DFT results

compound; space group; system; functional; remark; E_surf [J m-2]; lab value
Sc2GaN3(10-10) surface; P-3m1; film thickness 8.2 Å; PET-OMAD-S (machine-learned potential); -; 2.80; -
thenardite (Na2SO4); Fddd; (010) surface, 7.1 Å film; LDA; -; 0.57; -
ordered AlAs0.5P0.5(11-20) surface; P3m1; film thickness 3.9 Å; SevenNet-0+D3(BJ) (machine-learned potential); -; 0.78; -
magnesium telluride(110) surface; F-43m; film thickness 9.2 Å; PBEsol+SOC; doubtful: it includes the strain energy of another functional's geometry; 0.35; -
dhcp aluminum(0001) surface; P6_3/mmc; film thickness 4.7 Å; MACE-MPA-0 (machine-learned potential); -; 0.69; Al (fcc, Fm-3m): mean surface energy = 1.169 J/m² (polycrystal, ultrasonic measurement)
rhombohedral bismuth(11-20) surface; R-3m; film thickness 11.5 Å; r²SCAN; doubtful: it includes the strain energy of another functional's geometry; 0.41; Bi (phase not stated): mean surface energy = 0.55 J/m² (523 K)
Rb2PtI6; Fm-3m; (111) surface, 19.3 Å film; PET-OMAD-S (machine-learned potential); -; 0.05; -
Al2CO; P-6m2; (11-20) surface, 5.2 Å film; PBEsol; doubtful: it includes the strain energy of another functional's geometry; 1.45; -